## wurtzite Al0.75Sc0.25N with Si on 8.33% of the cation sites and C on 8.33% of the anion sites, stress-free, one quasi-random Al32Sc12Si4C4N44 cell, uniform polarization reversal through the layered hexagonal structure
PBEsol results
remark: not checked against measurements
energy barrier for polarization reversal: 133.3 meV per formula unit
energy of the polarization-reversed state with respect to the starting state, for a fixed dopant arrangement: 42.5 meV per formula unit
spontaneous polarization P_s (half the switched charge along c): 116.7 μC/cm²

## lithium-doped Hf0.5Zr0.5O2 in the polar Pca2_1 phase, Li on 6.25% of cation sites with compensating V_O on 4.69% of O sites, zero stress, single Hf15Zr15Li2O61 SQS, lowest-energy unconstrained switching path found, 32 f.u. reversed
PBEsol results
remark: not checked against measurements; the polar phase is strongly distorted
energy barrier for polarization reversal: 11.6 meV per formula unit

## wurtzite-structure ZnO with 4.17% cation-site occupancy by tin and 4.17% charge-compensating metal-site vacancies, zero stress, single Zn44Sn2O48 SQS, lowest-energy unconstrained switching path found, 48 f.u. reversed
r2SCAN+rVV10 results
remark: not checked against measurements
energy barrier for polarization reversal: 52.5 meV per formula unit

## wurtzite AlN with Ga on 4.17% of the cation sites and La on 4.17% of the cation sites, stress-free, one quasi-random Al44Ga2La2N48 cell, lowest unconstrained path found for polarization reversal in 48 formula units
HSE06 on r2SCAN+rVV10 geometries results
remark: not checked against measurements
energy barrier for polarization reversal: 78.2 meV per formula unit